Computed values

Within DFT-PBEsol, I substituting for Te (site 1 of 2) in mitrofanovite Pt3Te4 in R-3m (1 in 16) is found to have an electronic density of states near the Fermi level (within about 0.4 eV) of 0.345 states/eV per atom.